MgAl2TiO6 in R3, hydrogen on the oxygen site (site 1 of 2), 1 of 24 replaced by r2SCAN+D3(BJ) → net spin moment of the cell 1 μB, largest spin moment on one atom 0.679 μB
LuH2Br, neutral hydrogen vacancy (10-fold site) in a sheet, supercell of 32 atoms by r²SCAN → height between the outermost atoms 6.955 Å, mean outward shift of the defect site's first shell of neighbours -0.037 Å, largest shift of a host atom 0.095 Å